Calculated properties

Calculations on the nitrogen dangling bond backed by two silicon atoms in the vicinity of the interface between a nitrided SiO2 film and (001)-oriented silicon (1.9 Å into the amorphous SiO2 from interface 2, total charge -1, reaction: N-H → bare N + H in a nearby bond) with HISS (remark: one path at one site in one model; not checked against measurements) yield an energy of the transition state relative to the neutral passivated site alone and an electron at the conduction edge of Si of 3.83 eV.